formula	case	functional	result
product complex of the gas-phase ligand exchange Pt(MeCp)(CH3)3 + Al(C2H5)3 → Pt(C2H5)(MeCp)(CH3)2 + Al(C2H5)2(CH3)	singlet	ωB97X-D3(BJ)	Al-C bond distance (bond that forms during the reaction) 1.96 Å; MBO(Al–C) for the bond formed during the reaction 1.17
vapor-phase ligand metathesis of Al(C₂H₅)₂(CH₃) with Zn(C₂H₅)₂ giving Al(C₂H₅)₃ and Zn(C₂H₅)(CH₃)	-	ωB97X-D3(BJ)	interatomic distance R(Al-C) of the newly created bond in the first product 1.96 Å; Al–C Mayer bond order in the first product (new bond) 1.03; Hirshfeld partial charge on the Al atom of the first product 0.57 e; newly formed Zn–C bond distance in product 2 1.94 Å; Mayer bond order between the newly bonded Zn and C atoms in the second product 1.01; charge on the zinc centre in the second product by Hirshfeld partitioning 0.48 e